Calculated properties

We ran vdW-DF2 on the (101) facet of Br2 Cl4 K2 Mn1 (I4/mmm) (22.6 Å thick layer) (remark: doubtful: it includes the strain energy of another functional's geometry) and found that its surface energy is 0.15 J/m2.
We ran SOGGA on a neutral Y vacancy in YAu2Si2 (I4/mmm) (25-atom cell) and found that its density of states within about 0.4 eV of the Fermi level is 0.284 states/eV per atom.